First-principles data

According to PET-OMat-S (machine-learned potential), AgUP2 (space group I4/mmm) has a formation energy of -0.54 eV/atom.
According to PET-OMAD-S (machine-learned potential), BiAu3Se4 (space group C2/m) has a formation energy of -0.08 eV/atom.
At the r²SCAN level, TlSbF6 (space group R-3) shows a formation energy of -2.50 eV/atom.
According to GGA-PBEsol, Mo6SnPb (space group Pm-3) has a formation energy of 0.20 eV/atom.
At the r²SCAN+SOC level, Zn2Ir2NbTiMg2 (space group P-4m2) shows a formation energy of -0.44 eV/atom.
At the BEEF-vdW level, V3IrN (space group Pm-3m) shows a formation energy of -0.70 eV/atom.
According to LAK, MgCdHg2Te4 (space group P4mm) (remark: doubtful: it includes the strain energy of another functional's geometry) has a formation energy of -0.17 eV/atom.
According to PET-OMat-S (machine-learned potential), Ti2Ge3 (space group C2/m) has a formation energy of -0.41 eV/atom.
According to r²SCAN, TiCs2ClBr5 (space group I4mm) has a formation energy of -1.93 eV/atom.
According to r²SCAN+rVV10, C4H6O4 (space group P21/c) has a formation energy of -0.61 eV/atom.
At the vdW-DF level, Rb2Na2TeSe (space group Imma) (remark: doubtful: it includes the strain energy of another functional's geometry) shows a formation energy of -1.14 eV/atom.
At the r²SCAN+SOC level, SnBaS3 (space group Cmcm) shows a formation energy of -1.27 eV/atom.
According to MS2, Cu3VSSe3 (space group R3m) (remark: doubtful: it includes the strain energy of another functional's geometry) has a formation energy of -0.46 eV/atom.
According to TM, Ir2RuSi2 (space group P-3m1) has a formation energy of -0.59 eV/atom.
According to optB86b-vdW, CoCu4Al2 (space group I4mm) (remark: doubtful: it includes the strain energy of another functional's geometry) has a formation energy of 0.05 eV/atom.
According to r²SCAN, Bi2MgBa (space group I4/mmm) has a formation energy of -0.81 eV/atom.
According to HSE06, PdTa3 (space group Pm-3n) has a formation energy of -0.21 eV/atom.
According to r²SCAN, Sn4Si9C (space group Cm) has a formation energy of 0.25 eV/atom.
According to PET-OMat-S (machine-learned potential), Ni4Rh3 (space group C2/m) has a formation energy of 0.03 eV/atom.
At the RPA@r²SCAN level, MoWS2Se2 (space group P3m1) shows a formation energy of -0.85 eV/atom.
According to HSE06, Pt3Fe2Mn2 (space group Imm2) (remark: doubtful: it includes the strain energy of another functional's geometry) has a formation energy of -0.01 eV/atom.
According to rVV10, SnHf4S5Se5 (space group P3m1) has a formation energy of -1.26 eV/atom.
At the PET-OMat-S (machine-learned potential) level, NiWSb2 (space group P63/mmc) shows a formation energy of 0.25 eV/atom.
At the rSCAN level, Al3In3As4Sb2 (space group Cm) (remark: doubtful: it includes the strain energy of another functional's geometry) shows a formation energy of -0.38 eV/atom.
According to r²SCAN+rVV10+SOC, cesium hexafluoroaurate(V) (CsAuF6) (space group R-3) has a formation energy of -1.77 eV/atom.
At the r²SCAN level, GaAlTi4C2 (space group P-6m2) shows a formation energy of -0.85 eV/atom.
At the optB86b-vdW level, HfSrSb (space group I4/mmm) (remark: doubtful: it includes the strain energy of another functional's geometry) shows a formation energy of -0.61 eV/atom.
According to HSE06, Zn3Rh12Cr (space group P4/mmm) (remark: doubtful: it includes the strain energy of another functional's geometry) has a formation energy of -0.17 eV/atom.
At the LDA level, CuBa2O2Cl2 (space group I4/mmm) shows a formation energy of -2.50 eV/atom.
According to GGA-PBEsol, AlNb2N (space group P63/mmc) has a formation energy of -0.83 eV/atom.
According to MACE-MPA-0 (machine-learned potential), Zn2CdPbSe4 (space group P3m1) has a formation energy of -0.58 eV/atom.
At the GGA-PBEsol level, PtCo3 (space group I4/mmm) shows a formation energy of -0.05 eV/atom.